Computed values

| Formula | Space group | Functional | Result |
|---|---|---|---|
| La2CoInBi | P4/mmm | r²SCAN+rVV10 | volume 27 Å³/atom |
| C17H8Br2F4O2 | P-1 | r²SCAN+rVV10 | energy above hull 319 meV/atom; cohesive energy 5.21 eV/atom; density 2.14 g/cm³ |